Computed values

According to HISS, an interstitial O2 molecule in amorphous In-Ga-Zn oxide (In:Ga:Zn = 2:1:3) (at a site beside a void where it rests at charge 0 as a triplet O2 molecule, with O bonded to In at 2.63 Å, and O bonded to no metal) (remark: a learned potential made the glass; not checked against measurements, and a related check on crystals missed; one site in one model) has a charge-state transition level (0/−2) under the CBM of 1.11 eV, a charge-state transition level (0/−1) under the CBM of 1.06 eV and a charge-state transition level (−1/−2) under the CBM of 1.16 eV.
According to TASK on r2SCAN geometries, InGaZnO4 (R3m) with F on 2.78% of the O sites (1.4×10²¹ cm⁻³) (crystal with Ga and Zn in separate layers, periodic array of neutral dopants, site beside 1 Ga and 3 Zn, at the undoped r2SCAN lattice, site symmetry m, no spin-orbit coupling) (remark: not checked against measurements; another form is close in energy, and other methods may prefer it) has a cell volume times rms matrix element of the dopant potential between conduction states separated by 0.73 Å⁻¹ and lying 1.51 eV from the band edge of 12 eV Å³.
At the CCSD(T)//ωB97X-D3(BJ) level, the gas-phase dissociative electron attachment e⁻ + GaMe(NMe2) → GaMe + NMe2⁻ (remark: not checked against measurements) shows a thermochemical threshold at 0 K of 1.11 eV.
According to HSE06 on r2SCAN+rVV10 geometries, an antiparallel bilayer of BN in Ab Cb stacking (site letters run upward through the stack, cations lowercase and anions uppercase) (remark: not checked against measurements) has a valence band edge vs. the vacuum level above the top surface (at 0.98 of the way along Γ→K) of -6.597 eV, a VBM weight on layer 1 from the bottom of 50 %, a VBM weight on layer 2 from the bottom of 50 %, a CB edge position (K point) vs. top vacuum level of -1.102 eV, a CBM weight on layer 1 from the bottom of 50 % and a CBM weight on layer 2 from the bottom of 50 %.
At the transition-state theory on optB88-vdW//r2SCAN+rVV10 level, the reaction Hf(NMe2)4 → C8H23HfN4* + H* (by C-H scission; Hf(NMe2)4 = tetrakis(dimethylamido)hafnium) at a full inhibitor layer of (dimethylamino)trimethylsilane (bound by SiMe3(NMe2) → SiC5H14N* + ½ H2; 2.0 per nm²) on bare Co(0001) (1.47 nm² cell, gas at 10 Pa) (remark: not checked against measurements; an unconfirmed saddle; assumes that the H is carried off; the inhibitors move aside, over an unknown barrier; with estimated vibrations) shows a log10 of the site-normalised net rate (s⁻¹) at 150 °C, parallel reactions not considered of -5.6, a log10 of the site-normalised net rate (s⁻¹) at 250 °C, parallel reactions not considered of -5.6 and a log10 of the site-normalised net rate (s⁻¹) at 350 °C, parallel reactions not considered of -5.5.
At the DD-PBE0 on HSE06 geometries level, a pair made of a substitutional Zn atom and a substitutional Al atom in diamond cubic Si (charge 0, spin 1/2, about Cs symmetry, nucleus: Si with 4 Si at 2.35 to 2.36 Å, 2.35 Å from the atom with the most spin, mean of 2 alike) (remark: the cell is far too small for this state; the isotropic part lacks core polarization) shows an isotropic hyperfine interaction with the ²⁹Si nucleus of -0.41 MHz and a ²⁹Si dipolar hyperfine coupling T (A∥ = a_iso + 2T) of -3.44 MHz.
At the LAK on r2SCAN geometries level, an O atom (bonded to 2 Ga and 1 Zn; 2.89 Å from the defect) at interstitial H (charge +1; as a hydroxyl; nearest metals Ga at 2.4 Å, Zn at 2.6 Å, Zn at 2.7 Å, Zn at 2.8 Å and Ga at 3.2 Å) in amorphous phase of In-Ga-Zn-O with 1:3:6 cation stoichiometry (remark: such values missed their lab check; a learned potential made the glass) shows a ¹⁷O quadrupole coupling C_Q (eQV_zz/h) of 4.90 MHz.
At the r2SCAN with HSE06 band edges level, Sn at the C position in 4H-SiC (at the 2b Wyckoff position with 4 Si nearest neighbours, average distance 1.88 Å) (remark: such peaks were too low in GaN) shows a free-to-bound emission peak (radiative electron capture, initial q = +1) of 1.72 eV.
At the optB88-vdW//rev-vdW-DF2 level, the surface step TiF(ads) → Ti(ads) + F(ads) on C54-phase TiSi₂(111) with Si termination (remark: this method puts whole depositions too far uphill) shows a ΔE of reaction with adsorbates at infinite separation of 1.01 eV.
According to rev-vdW-DF2, an overlayer of O atoms on β-Mo₂N(001) (mixed Mo/N termination) (supercell area of 1.08 nm²) (remark: the surface itself rearranges) has a work function at an adsorbate density of 13.0 nm⁻² of 6.35 eV and a mean net charge per adsorbate from Bader analysis, coverage 13.0 per nm² of -0.88 e.
At the HSE06 on r2SCAN+rVV10 geometries level, polar orthorhombic (Pca21) ZrO2 with Al on 6.25% of the cation sites, compensating vacancies on 1.56% of the O sites and uncompensated vacancies on 3.12% of the O sites (stress-free, one quasi-random Zr30Al2O61 cell, uniform polarization reversal through the tetragonal structure) shows a calculated electronic band gap (at the transition state) of 1.51 eV.
At the r2SCAN+rVV10 level, wurtzite AlN with Be on 16.7% of the cation sites and Hf on 16.7% of the cation sites (stress-free, one quasi-random Al32Be8Hf8N48 cell, uniform polarization reversal through the layered hexagonal structure) (remark: this method missed its lab check; real films switch at far lower fields) shows an E_c,int from the path's maximum slope, forward direction of 18.6 MV/cm and an E_c (intrinsic, max. path slope, backward) of 18.0 MV/cm.
At the PBE0-D3(BJ)//ωB97X-D3(BJ) level, the gas-phase dissociative ionization e⁻ + BF3(NCMe) → BF2(NCMe) + F⁺ + 2 e⁻ (NCMe: acetonitrile) (remark: not checked against measurements) shows a thermochemical threshold at 0 K of 23.01 eV.
At the r2SCAN+rVV10 level, an O atom (in CH3O3S; bonded to S, and to Zr of the surface; one of 2 alike) of reacted MeSO3H (split into CH3O3S (on Zr) and H (on O)) on hydroxylated m-ZrO₂(1̄11) at a bridging OH coverage of 4.5 nm⁻² (θ = 0.75 nm⁻²) (remark: other products may be lower) shows an O-S bond distance of 1.47 Å, a bond length between adsorbate O and surface Zr of 2.36 Å and a z coordinate relative to the highest non-hydrogen atom of the slab without adsorbate of 0.7 Å.
According to r2SCAN+rVV10, a lone Ti atom on free-standing graphene with a N–O alternately co-doped double vacancy (4 rim atoms substituted) (at its final position after adsorption) has a Bader effective charge of Ti, positive for electron loss of 1.44 e, a Hirshfeld moment on Ti of 1.77 μB, a total spin moment of the cell of 2 μB, a d_min(Ti–N) of 2.04 Å and a d_min(Ti–O) of 2.05 Å.
According to RPA@PBEsol//r2SCAN+rVV10, TiCl₄ adsorbed on the Mo(110)(2×1)-O surface with O in threefold hollows at 1/2 ML (molecular adsorbate, areal density 0.89 nm⁻²) (remark: not checked against measurements; partly dissociated, with a bond stretched by over 18%; at best metastable, as a reacted form is lower in r2SCAN+rVV10) has an adsorption energy (negative if bound) of -1.95 eV.
According to harmonic transition-state theory on RPBE//rev-vdW-DF2, amidinate ligand loss from adsorbed Al(iPr-amd)(C₂H₅)₂ to give Al(C₂H₅)₂* and iPr-amd* on the mixed Al–Co termination of CoAl(110) (iPr-amd: N,N'-diisopropylacetamidinate) (remark: the reactant is unbound in this method, so this means little) has a decadic logarithm of the forward rate coefficient in s⁻¹ at 200 °C of 13.0, a decadic logarithm of the forward rate coefficient in s⁻¹ at 300 °C of 13.1 and a decadic logarithm of the forward rate coefficient in s⁻¹ at 400 °C of 13.1.
According to r2SCAN+rVV10, the etch step (*Ge)SiCl3 → *GeCl + SiCl2(g) (SiCl2 leaving; once the site has reacted with 2 Cl2) on chlorine-passivated Si₀.₅Ge₀.₅(100)-2×1 surface with a single Cl bonded to every dimer atom (at the Si that starts bonded to Cl at 2.07, Cl at 2.07, Cl at 2.08, Cl at 2.69 and Ge at 2.55 Å, whose 2.07 Å bond breaks, whose 2.55 Å bond breaks, 1.22 nm² cell) (remark: not checked against measurements; includes the strain of a crowded layer; one random arrangement of the alloy; other bonds change too) has a reaction energy (to the separated products, at the best site found) of 1.16 eV.
According to rev-vdW-DF2//r2SCAN+rVV10, the reaction N-H* + SiH3Cl → N-SiH3* + HCl on amorphous Si₂N₂O with surface coverages of 1.7 nm⁻² for NH₂, 3.4 nm⁻² for OH and 3.4 nm⁻² for NH (surface cell area 1.18 nm²) (remark: r2SCAN+rVV10 missed its lab check on barriers; its edge-sharing tetrahedra may be unusually reactive; one patch of a glass that a learned potential made; the saddle may be that of another motion; the slab has a lower form) has a barrier height measured from the adsorbed state of 0.63 eV and an energy of the transition state with respect to the separated reactants of 0.24 eV.
According to r2SCAN+rVV10, GaN (wurtzite), Zn content 12.5% and Hf content 12.5% of cation sites (cell and ions relaxed to zero stress, single Ga₃₆Zn₆Hf₆N₄₈ SQS cell) has a density of 6.794 g/cm³, an effective polar phonon frequency perpendicular to c of 527 cm-1 and an effective frequency of polar phonons polarised along c of 456 cm-1.
At the ωB97M-V//r2SCAN+rVV10 level, the reaction Mo(CO)6 → Mo(CO)5* + CO at a full inhibitor layer of benzotriazole (bound by benzotriazole + NH2* → C6H4N3* + NH3; 3.4 per nm²), less one molecule per cell, on amorphous Si₃N₄ with surface densities of 4.3 NH₂ and 4.3 NH per nm² (surface cell area 1.16 nm²) (remark: not checked against measurements; its edge-sharing tetrahedra may be unusually reactive; one patch of a glass that a learned potential made; the slab has a lower form) shows an energy of the transition state with respect to the separated reactants of 0.76 eV, a barrier height measured from the adsorbed state of 1.54 eV, an inhibitor-induced shift in transition-state energy (inhibited minus uninhibited surface, each at its best site) of 0.19 eV, a reaction energy from the separated reactants to the adsorbed products of 0.29 eV and a ΔE_rxn (separated reactants → separated products) of 0.00 eV.
According to RPBE//r2SCAN+rVV10, the reaction Al* + CO(g) → Al(CO)* at a top Al atom (originally bonded to 5 F) on α-AlF3(01-12) at its fivefold site (1.92 nm² cell) (remark: not checked against measurements) has a reaction energy of the ligand uptake step of -0.43 eV.
According to PBE0-D3(BJ) on r2SCAN+rVV10 geometries, the reaction Hf-N + NH3 → Hf-NH2 + H-N of one molecule with one Hf-N bond in non-crystalline Hf₂Si₂O₅N₂ (for a representative 2 Å Hf–N bond, attacked Hf coordinated by 5 O and 1 N, leaving N by 2 Si and 1 Hf at 100° and 139° to the bond) (remark: a learned potential made the glass) has a calculated E_g (Γ point, unreacted cell without the molecule) of 5.32 eV and a calculated supercell band gap at Γ with the unreacted molecule nearby of 5.26 eV.
At the ωB97M-V/SMD//B3LYP-D4 level, the oxidation of the Si-Si linkage in SiH₂(SiH₃)-SiH₃ (a molecular model of silicon) in aqueous media with H₂O₂ as the oxidant (3 additional explicit water molecules, 1 M etchant, stepwise oxidation) (remark: this method missed its lab check; the change with temperature is unreliable) shows an activation free energy at 80 °C (largest rise from the reactants or any earlier minimum) of 145.4 kJ mol⁻¹ and a log10 k (Eyring, per bond, k in s⁻¹, 80 °C, 1 M etchant) of -8.6.
According to r2SCAN, V_O–2H complex near the interface of a-HfO₂ on a-InGaZnO₄ (within non-crystalline InGaZnO₄, 2.4 Å from interface no. 1) (remark: one site in one model; includes a wider rearrangement of the stack; a lower structure may be missing; not checked against measurements) has an E_bind(2 H) referenced to free atoms, positive for binding, q = +2 for both initial and final states of 5.11 eV.
At the ωB97M-V without VV10//ωB97X-D3(BJ) level, gaseous SiMe2I (name: iododimethylsilicon) (remark: not checked against measurements) shows a mean electronic polarisability at zero frequency of 13.9 Å^3.
According to r2SCAN, the (112)[11̄0] symmetric tilt grain boundary in MoSi₂ with the C11b structure (remark: not checked against measurements) has a work of separation of the interface of 3.45 J m-2.
According to rev-vdW-DF2, subsurface interstitial S under the Al-terminated RuAl(100) surface (1.4 S atoms/nm², most stable site up to 2.15 Å deep) (remark: this method missed its lab check on pure metals; a host atom moved far off its site; metastable, as a structure with a displaced host atom lies over 1 eV lower) has a ΔE_abs of S vs. gas-phase H₂S − H₂ (negative = exothermic) of 2.16 eV and a relative energy vs. surface S of 4.05 eV.
At the LC-ωPBE-D3(BJ)/SMD//B3LYP-D4 level, the oxidation of the Ge-Si bond in the SiGe cluster model GeH(SiH₃)F-SiH₃ by aqueous peracetic acid (3 additional explicit water molecules, 1 M etchant, stepwise oxidation) (remark: this method missed its lab check; ωB97M-V's barriers for Ge and SiGe are far above those from measured etch rates) shows an activation free energy at 25 °C (largest rise from the reactants or any earlier minimum) of 108.3 kJ mol⁻¹ and a log10 k (Eyring, per bond, k in s⁻¹, 25 °C, 1 M etchant) of -6.2.
According to r2SCAN-D4/SMD//B3LYP-D4, Ge–Si bond oxidation in GeH(SiH₃)F-SiH₃ (SiGe model cluster) by aqueous HO₂⁻ (3 additional explicit water molecules, 1 M etchant, stepwise oxidation) (remark: this method missed its lab check; no saddle was found, so a constrained structure stands in for it) has a Gibbs free energy change at 25 °C from the separated reactants to transition state 1 (Ge-O bond-forming step) of 22.2 kJ mol⁻¹.
At the HSE06 level, Cu at the Ga position in CuAu-type GaInAs₂ (ordered phase of the alloy, minimum-energy defect configuration at each q) (remark: not checked against measurements) shows a ΔE_form at ε_vol = -1.5% (hydrostatic), q = -1, E_F at VBM of -33 meV, a ΔE_form at ε_vol = +1.5% (hydrostatic), q = -1, E_F at VBM of 31 meV, a change in defect formation energy at -2% biaxial strain in the (001) plane for charge state -1, with the Fermi level at the VBM of 2 meV, a change in defect formation energy at +2% biaxial strain in the (001) plane for charge state -1, with the Fermi level at the VBM of -47 meV, a ΔE_form (-1% strain, uniaxial stress ∥ [100] of tetragonal cell, q = -1, E_F at VBM) of -37 meV and a ΔE_form (+1% strain, uniaxial stress ∥ [100] of tetragonal cell, q = -1, E_F at VBM) of -37 meV.
At the rev-vdW-DF2 level, the elementary step HCHO* → CH₂* + O* on EtCp-covered Ru(0001) (1.9 EtCp nm⁻²) (supercell area of 1.59 nm²) (remark: not checked against measurements) shows a ΔE of reaction with adsorbates at infinite separation of -1.04 eV.